Computed values

1. HfTiMoPd intermetallic (space group P4mm): PET-OMat-S (machine-learned potential) bulk modulus B 153 GPa
2. SrCa2Si (space group P4/mmm): GGA-PBEsol bulk modulus B 23 GPa
3. MgAgGaSe2S (space group P1): PET-OMat-S (machine-learned potential) bulk modulus B 49 GPa
4. strontium tin selenide SrSnSe2 (space group R-3m): DFT-LDA bulk modulus B 54 GPa